DFT results

CrBi$_{2}$S$_{4}$ [P-1]; r2SCAN+rVV10 (remark: the magnetic order is undecided); largest atomic moment 2.67 μB; magnetisation 0.00 T; size of the spin polarisation at Fermi level 0.00 %; lead of parallel spins over the best other order -11 meV per magnetic atom
YbMnSiO5 [P-1]; DFT (r2SCAN) (remark: the magnetic order is undecided); largest atomic moment 3.12 μB; magnetisation 0.07 T; lead of parallel spins over the best other order -11 meV per magnetic atom
VRu$_{2}$O$_{4}$F$_{2}$ [P2$_{1}$/c]; r2SCAN+U; largest atomic moment 1.61 μB; magnetisation 0.00 T; lead of parallel spins over the best other order -44 meV per magnetic atom
Sc$_{2}$Co$_{2}$Se$_{5}$ [Cm]; r2SCAN+rVV10; largest atomic moment 2.28 μB